SiBr4 adsorbed on bare Co(0001) (coverage 1.19 per nm², intact) was studied in r2SCAN+rVV10 (remark: at best metastable, as a reacted form is lower in r2SCAN+rVV10), where its shortest adsorbate–surface Br–Co distance equals 2.81 Å and its largest Br-Si bond length change, adsorbed minus free molecule equals 0.031 Å.